DFT results

Formula	Space group	Theory	DMC correction to the cohesive energy [eV atom⁻¹]
Ba2OTe	P4/nmm, no. 129	diffusion Monte Carlo on cohesion (with LDA's fixed nodes, against r2SCAN)	0.01